Computed values

DFT-PBEsol gives MnNi [R-3m, no. 166] (in the MoNi lattice) (remark: doubtful: the average over energy may be far from the value at the Fermi level itself, and can even change the other way) a density of states within about 0.2 eV of the Fermi energy of 1.136 states/eV per atom.
PW91 gives NiRu [R-3m] a density of states within about 0.2 eV of the Fermi energy of 1.285 states/eV per atom and a Fermi-surface average of v_F of 3.782 10⁵ m/s.
DFT-PBEsol predicts that a sheet of NaSbBr4 (on the lattice of AgSbBr4) has an average nearest-neighbor distance of 2.806 Å, a geometric thickness (center to center of the outermost atoms) of 3.341 Å and a mean Na-site bond distance (CN = 6) of 2.918 Å.
SevenNet-l3i5 (machine-learned potential) predicts that cubic perovskite PbHfO3 (initial space group: Pm-3m) has a bulk modulus of 166 GPa. When PbHfO3 (orthorhombic perovskite, Pbam) is measured, the bulk modulus is 142 GPa.
MEAM (force field) predicts that CrB-type CuZr (remark: doubtful: it relaxed to a cell whose proportions differ from the given one's by over 8%) has an average volume per atom of 18 Å³/atom.
PET-OMAD-S (machine-learned potential) gives RuCoAl2 [P2_1, no. 4] (ε_biax = -1.5% in the (100) plane) a total energy per atom referenced to zero strain of 5.775 meV/atom and a ⟨σ_∥⟩ (tension positive) of -4.996 GPa.
DFT-PBEsol gives Cs2NaMnF6 [Fm-3m, no. 225] a density of states within about 0.2 eV of the Fermi energy of 0.493 states/eV per atom, an electron spin polarization in an energy window around E_F of 100 % and a maximum local spin moment of 3.638 Bohr magnetons.
DFT (LDA) predicts that Sn2CGe [R3m, no. 160] (ε_biax = +1.5% in the (0001) plane) has a computed E_gap of 0.0 eV.